Compound, Space group, Case, Theory, Remark, Result
monoclinic HfO2(001) sandwiched between Ti3AlC(001) electrodes, -, "Hf atom (bonded to 4 O at 1.98 to 2.47 Å, 1 Al at 2.97 Å and 1 Ti at 3.19 Å; 3.4 Å from the defect's centre; 2.6 Å into the monoclinic HfO2(001) from the electrode's outer plane) at F on O's site (2.7 Å into the monoclinic HfO2(001) from the electrode's outer plane) in a stack", LAK ΔSCF on r2SCAN geometries, "atoms' shifts narrowly missed their lab check; one small model of the interface; atoms move off their sites; the stack's own moments are left out; without the defect, a final state screened by an electron from the metal, up to 1 eV under the poorly screened one; a final state screened by an electron from the metal, up to 1 eV under the poorly screened one; the frozen core made Hf's shifts 21% too large in test molecules", core-level Hf 4f binding-energy shift (relative to the same atom without the defect) -0.38 eV
hafnium silicate (HfSiO4), I4_1/amd, "Hf vacancy next to a P-on-Si substitution, charge -1, atom: Hf with 7 O at 1.96 to 2.22 Å, 3.6 Å from the defect", PBEsol ΔSCF on r2SCAN geometries, "such values missed their lab check, which had only other elements; the frozen core may make Hf's shifts 10 to 20% too large", core-level Hf 4f binding-energy shift (relative to the perfect crystal) -0.49 eV